HSE06 on r2SCAN geometries run on low-density a-InGaZnO4 (ρ = 5.53 g/cm³), 24 In atoms, defect-free quenched configuration #5 (remark: such values missed their lab check, which had only other elements; a learned potential made the glass) finished: all-site mean magnitude of C_Q (e²qQ/h) for ¹¹⁵In = 213 MHz, mean indium-115 quadrupolar coupling magnitude C_Q for the 12 atoms with 5 oxygen nearest neighbours = 233 MHz, mean indium-115 quadrupolar coupling magnitude C_Q for the 11 atoms with 6 oxygen nearest neighbours = 184 MHz